DFT results

According to r2SCAN+SOC, a neutral Ti vacancy (site 4 of 5) in Hf2Ti5IrSi8 (Pm) (32-atom cell) has a D(E) averaged from about 0.4 eV below to about 0.4 eV above EF of 0.407 states/eV per atom.
At the r2SCAN+rVV10 level, MoSiC2 (P3m1, #156) shows a D(E) averaged from about 0.4 eV below to about 0.4 eV above EF of 0.391 states/eV per atom.
According to GGA-PBE, a neutral Ni vacancy in Co2NiSi6 (C2/m) (36-atom cell) has a D(E) averaged from about 0.4 eV below to about 0.4 eV above EF of 0.272 states/eV per atom.
At the SCAN level, ordered Sn0.375Ge0.625 (R3, #146) shows a D(E) averaged from about 0.4 eV below to about 0.4 eV above EF of 0.317 states/eV per atom.
According to GGA-PBE, tetraindium tritelluride (In4Te3) (R-3m, #166) has a D(E) averaged from about 0.4 eV below to about 0.4 eV above EF of 0.427 states/eV per atom.
At the r²SCAN level, WGeSi (Fmm2, #42) shows a D(E) averaged from about 0.4 eV below to about 0.4 eV above EF of 0.163 states/eV per atom.
At the GGA-PBEsol level, a neutral vacancy on the Ca sublattice (next to 6 Ge) in GaCaGe (P6_3/mmc, #194) (simulation box of 36 atoms) shows a D(E) averaged from about 0.4 eV below to about 0.4 eV above EF of 0.177 states/eV per atom.
According to r²SCAN, Cu substituting for Ag in Ni2AgSn (R-3m) (under +1.6% of biaxial strain in the (111) plane, 25% Cu) has a D(E) averaged from about 0.4 eV below to about 0.4 eV above EF of 0.579 states/eV per atom.
According to r2SCAN+rVV10, P substituting for C (next to 3 Si and 1 W) in WSiC2 (P3m1) (6.25% P) has a D(E) averaged from about 0.4 eV below to about 0.4 eV above EF of 0.293 states/eV per atom.
According to LAK, ordered Sn0.125Ge0.875 (Pmm2, #25) has a D(E) averaged from about 0.4 eV below to about 0.4 eV above EF of 0.020 states/eV per atom.
At the vdW-DF2 level, a substitutional Bi impurity at the S site in NbSTe (P-6m2, #187) (1 of 8 replaced) shows a D(E) averaged from about 0.4 eV below to about 0.4 eV above EF of 0.803 states/eV per atom.
At the RPBE level, Au substituting for Rh in RuRhAl2 (P4/mmm) (12.5% Au) shows a D(E) averaged from about 0.4 eV below to about 0.4 eV above EF of 0.334 states/eV per atom.
According to GGA-PBE, a neutral Se self-interstitial in Nb2Se3 (P-1, #2) (simulation box of 30 atoms) has a D(E) averaged from about 0.4 eV below to about 0.4 eV above EF of 0.442 states/eV per atom.
At the rVV10 level, delta-molybdenum mononitride (P6_3mc, #186) shows a D(E) averaged from about 0.4 eV below to about 0.4 eV above EF of 0.401 states/eV per atom.
At the optB88-vdW level, a substitutional I impurity at the S site (site 2 of 2) in ordered HfS0.5Se0.5Te (Cm, #8) (1 of 4 replaced) shows a D(E) averaged from about 0.4 eV below to about 0.4 eV above EF of 0.217 states/eV per atom.
According to PW91, a neutral Nb-on-Mo antisite defect in MoNbN2 (P6_3/mmc, #194) (simulation box of 32 atoms) has a D(E) averaged from about 0.4 eV below to about 0.4 eV above EF of 0.299 states/eV per atom.
According to r2SCAN+rVV10, PtHfS2Te2 (Pm, #6) has a D(E) averaged from about 0.4 eV below to about 0.4 eV above EF of 0.147 states/eV per atom.
At the GGA-PBEsol level, MgCu2-type Al2Sc shows a D(E) averaged from about 0.4 eV below to about 0.4 eV above EF of 0.550 states/eV per atom.
According to LAK, α-tin (Fd-3m, #227) (remark: doubtful) has a D(E) averaged from about 0.4 eV below to about 0.4 eV above EF of 0.045 states/eV per atom.
According to SCAN, Nb4CN3 (Cm, #8) has a D(E) averaged from about 0.4 eV below to about 0.4 eV above EF of 0.343 states/eV per atom.
At the revTPSS level, a neutral S self-interstitial in WTaS3Te (P3m1, #156) (simulation box of 24 atoms) shows a D(E) averaged from about 0.4 eV below to about 0.4 eV above EF of 0.546 states/eV per atom.
At the LDA level, Co3Ti2GeSi3 (Amm2, #38) shows a D(E) averaged from about 0.4 eV below to about 0.4 eV above EF of 0.779 states/eV per atom.
According to GGA-PBEsol, Al6Ag (C2/m, #12) (remark: doubtful) has a D(E) averaged from about 0.4 eV below to about 0.4 eV above EF of 0.370 states/eV per atom.
At the r²SCAN level, NiCuAl3 (P3m1) shows a D(E) averaged from about 0.4 eV below to about 0.4 eV above EF of 0.187 states/eV per atom.
According to LDA, HgCaGeSb2 (P-6m2, #187) has a D(E) averaged from about 0.4 eV below to about 0.4 eV above EF of 0.503 states/eV per atom.
According to LDA, Sn6VNb5Y (Cmm2, #35) has a D(E) averaged from about 0.4 eV below to about 0.4 eV above EF of 0.490 states/eV per atom.
According to r²SCAN, a substitutional Sb impurity at the Sn site in Sn2ZnNa6 (C2/m, #12) (Sb doping level: 25%) has a D(E) averaged from about 0.4 eV below to about 0.4 eV above EF of 0.200 states/eV per atom.
According to GGA-PBE, a substitutional Ge impurity at the Si site (next to 2 Ir, 3 Ni and 1 Pt) in Ni2PtIrSi4 (Pm, #6) (Ge doping level: 25%) has a D(E) averaged from about 0.4 eV below to about 0.4 eV above EF of 0.318 states/eV per atom.
At the LDA level, SnTiSSe3 (Pm, #6) shows a D(E) averaged from about 0.4 eV below to about 0.4 eV above EF of 0.319 states/eV per atom.
According to rev-vdW-DF2, PtTiS2Se2 (P-3m1, #164) has a D(E) averaged from about 0.4 eV below to about 0.4 eV above EF of 0.224 states/eV per atom.
At the PW91 level, ordered Nb0.5Ta0.5C (P4/mmm, #123) shows a D(E) averaged from about 0.4 eV below to about 0.4 eV above EF of 0.350 states/eV per atom.
According to r²SCAN, a substitutional Ta impurity at the Nb site in rock-salt niobium carbide (1 of 16 replaced) has a D(E) averaged from about 0.4 eV below to about 0.4 eV above EF of 0.350 states/eV per atom.